First-principles data

a free-standing (101) film of 8 cation layers cut from polar orthorhombic (Pca21) Hf0.5Zr0.5O2, polar axis c, Hf and Zr in alternate planes, with 1 HF taken up on each face per 37 Å² cell
functional: HSE06 on r2SCAN+rVV10 geometries
remark: not checked against measurements; it may have no barrier to the lower form; sensitive to the arrangement of H; only metastable
difference in vacuum energy level, positively poled face minus negatively poled face: -2.38 eV

a free-standing (011) film of 4 cation layers cut from polar orthorhombic (Pca21) ZrO2, polar axis c, with 3 H2O taken up on each face and 1 × (H⁺ taken off on the positive face and H⁺ added on the negative face) per 38 Å² cell
functional: PBEsol on r2SCAN+rVV10 geometries
remark: not checked against measurements; some molecules are loosely bound and turn easily; sensitive to the arrangement of H
difference in vacuum energy level, positively poled face minus negatively poled face: -0.75 eV